DFT results

* H_i near the interface of Si$_{0.75}$Ge$_{0.25}$ pseudomorphically grown on Si(001), bonded to 2 Si (charge +1) or 1 Si (charge -1), 4.1 Å into Si from interface 1: HISS (remark: one site in one model; shallow levels aren't counted; its depth differs with its charge) stable defect charge at E$_{F}$ − E$_{V}$ = 0, with E$_{V}$ that of Si$_{0.75}$Ge$_{0.25}$ 1 e, q(E$_{F}$ = E$_{CBM}$), Si$_{0.75}$Ge$_{0.25}$ -1 e
* a Ge vacancy near the interface of SiO2 on Si0.75Ge0.25(001) strained to Si, 7.7 Å into the Si0.75Ge0.25 from interface 1, at a site bonded to 1 Ge + 3 Si: DFT-HSE06 (remark: one site in one model; shallow levels aren't counted) stable defect charge at E$_{F}$ − E$_{V}$ = 0, with E$_{V}$ that of Si$_{0.75}$Ge$_{0.25}$ 0.00 e, q(E$_{F}$ = E$_{CBM}$), Si$_{0.75}$Ge$_{0.25}$ -2 e
* interfacial Si dangling bond with two Si and one Ge neighbours at HfO$_{2}$/SiO$_{2}$ on Si$_{0.75}$Ge$_{0.25}$(001) coherently strained to Si, 0.5 Å from interface 1 into the Si$_{0.75}$Ge$_{0.25}$, whose upper (001) face abuts SiO$_{2}$: DFT-r2SCAN (remark: one site in one model; shallow levels aren't counted) stable defect charge at E$_{F}$ − E$_{V}$ = 0, with E$_{V}$ that of Si$_{0.75}$Ge$_{0.25}$ 0.00 e, q(E$_{F}$ = E$_{CBM}$), Si$_{0.75}$Ge$_{0.25}$ -1 e